Calculations on a surface Cu atom (bonded to 9 Cu, and to Al of the adsorbate; level with the adsorbate-free surface's top heavy atom) beside intact adsorbed AlH3(NEtMe2) on Cu(111) (clean surface) (coverage = 1.14/nm2) with PBEsol ΔSCF on r2SCAN+rVV10 geometries (remark: its lab check passed, but had no case like this; at best metastable, as a reacted form is lower) yield a core-level Cu 2p3/2 binding energy (from the Fermi level, calibrated to one measured line) of 932.70 eV and a core-level Cu 2p3/2 binding-energy shift (relative to the substrate's own line) of -0.11 eV.